We ran r2SCAN+rVV10 on rhombohedral La2CF2 (R-3m) and found that its theoretical smallest direct gap is 1.015 eV. We ran DFT-PBEsol on tetragonal KCoBa2N (P4/mmm) and found that its volume per atom is 26 A^3/atom. When tetragonal SnNiN2 (I-42d) is calculated with DFT-PBEsol, the formation energy is 0.3 eV/atom. We ran SevenNet-0 (machine-learned potential) on TiAlCu3 (R-3m) (R-3m order with 57% unlike pairs) and found that its bulk elastic modulus is 142 GPa. When rhombohedral Cu5Ir (R32) ((10-10)-plane biaxial strain: -2.25%) is calculated with DFT-PBEsol, the volume per atom is 12 A^3/atom. When cubic Pt7Zr4Ge6 (Im-3m) is calculated with PET-OMAD-S (machine-learned potential) (remark: without LO-TO splitting), the highest Γ-point phonon frequency is 247 cm-1. We ran EAM (force field) on cubic Cu3Ta (Fm-3m) (remark: without LO-TO splitting) and found that its highest Γ-point phonon frequency is 228 cm-1. When cubic In4AgCu3Hf4Mg4 (P-43m) is calculated with optB88-vdW (remark: doubtful), the average DOS within approximately ±0.4 eV of the Fermi level is 0.436 states/eV per atom. We ran DFT-PBEsol on tetragonal GaNi3Co4 (I4/mmm) ((001)-plane biaxial strain: +0.5%) and found that its lattice parameter along the a axis is 3.472 Å, its lattice parameter c is 14.22 Å, its density is 9.327 g/cm³, its nearest-neighbor distance averaged over all atoms is 2.439 Å, its shortest Co–neighbor distance in the first coordination shell is 2.434 Å and its distance from cobalt to the furthest atom in its first coordination sphere is 2.524 Å. We ran optB88-vdW on SnGe11 (C222) (remark: doubtful: it includes the strain energy of another functional's geometry) and found that its formation energy is 0.0 eV/atom. When tetragonal Ga2NiRh4Cr (P4/mmm) is calculated with optB86b-vdW, the net spin moment is 0.4 μ_B/atom. When Y3As2Bi (P-3m1) (P-3m1 order with 17% unlike pairs) is calculated with DFT-r2SCAN, the density is 6.463 g/cm³, the nearest-neighbor distance averaged over all atoms is 2.965 Å, the lattice parameter along the a axis is 4.209 Å and the lattice parameter c is 20.95 Å. When rhombohedral Sc4Ba3O9 (R3) (same cell size and shape as Sr3Sc4O9) is calculated with DFT-r2SCAN, the conduction-band effective mass is 1.97 m0. We ran DFT-r2SCAN on monoclinic Pd8Fe3 (C2/m) and found that its formation energy is -0.2 eV/atom. We ran DFT-PBEsol on rhombohedral Pt2Ni3Co3 (R3m) and found that its formation energy is 0.1 eV/atom. When orthorhombic PdGeS (Pca21) (+1.5% (010) biaxial strain, out-of-plane dimension fixed) is calculated with DFT-HSE06, the nearest-neighbor distance averaged over all atoms is 2.362 Å, the shortest Ge–neighbor distance in the first coordination shell is 2.303 Å and the distance from germanium to the furthest atom in its first coordination sphere is 2.502 Å. We ran DFT-PBEsol on Pd6CuIn2 (C2/m) and found that its formation energy is -0.4 eV/atom. When triclinic InAlCo2O8 (P-1) (ferromagnetic (010) sheets with alternating magnetization) is calculated with DFT-r2SCAN, the density is 5.468 g/cm³ and the nearest-neighbor distance averaged over all atoms is 1.855 Å. We ran AM05 on trigonal Al3PtNi2 (P3m1) and found that its average DOS within approximately ±0.2 eV of the Fermi level is 0.500 states/eV per atom. When Cd5Zn2Se7 (R3m) (+1% biaxial strain in the (0001) plane) is calculated with Stillinger-Weber (force field), the volume per atom is 26 A^3/atom. We ran DFT-r2SCAN on orthorhombic Cu3AuCa4 (Pmm2) and found that its volume per atom is 24 A^3/atom. When GdScSi (I4/mmm) (+3% biaxial strain in the (001) plane) is calculated with MACE-MPA-0 (machine-learned potential), the strain energy is 17.79 meV atom⁻¹ and the mean in-plane normal stress in the tension-positive convention is 3.925 GPa. When tetragonal RhIrFe2Hf4 (P4/mmm) is calculated with N12, the theoretical bandgap energy is 0.0 eV. When hexagonal Fe6HfGe6 (P6/mmm) ((10-10)-plane biaxial strain: -1.6%) is calculated with DFT-PBEsol, the lattice parameter c is 7.824 Å, the density is 9.461 g/cm³, the nearest-neighbor distance averaged over all atoms is 2.447 Å, the shortest Ge–neighbor distance in the first coordination shell is 2.412 Å, the distance from germanium to the furthest atom in its first coordination sphere is 2.672 Å and the perpendicular strain ε_⊥ along the (10-10) normal is 1.367 %. In the lab, unstrained Fe6HfGe6 (P6/mmm) shows a = 5.045, c = 8.032 Å (X-ray diffraction).